We ran DFT (PBEsol) on Rb2KTeH (P4/mmm) and found that its formation energy from the elements is -0.7 eV/atom. We ran r2SCAN meta-GGA on PtPdCoNi3 (R3m) and found that its net magnetization is 0.8 μB per atom. When NbW2Mo2C5 (P3m1) is calculated with SCAN, the density of states within about 0.2 eV of the Fermi energy is 0.274 states/eV per atom. We ran DFT (PBEsol) on Pd2HgCu3 (P4/mmm) and found that its density of states within about 0.2 eV of the Fermi energy is 0.285 states/eV per atom, its C11 is 160.2 GPa, its C12 is 167.5 GPa, its C13 is 139.9 GPa, its C33 is 216.7 GPa and its C44 is 76.97 GPa. When Pb2SnSTe2 (P3m1) (-0.8% isotropic strain within the (0001) plane) is calculated with DFT-LDA (remark: doubtful: the gap is so narrow that the bands may be crossed or inverted), the calculated direct band gap is 0.142 eV. We ran CAM-B3LYP on MgTl2SiSe4 (I-42m) (+1% biaxial strain in the (001) plane) and found that its calculated energy band gap is 3.5 eV. We ran r²SCAN+rVV10 on Sc6Cu4AlIn (I4/mmm) and found that its formation energy from the elements is -0.4 eV/atom. We ran PET-MAD-S 1.6 (machine-learned potential) on InGa2Al (R-3m) (remark: without LO-TO splitting) and found that its highest Γ-point phonon frequency is 259 cm-1.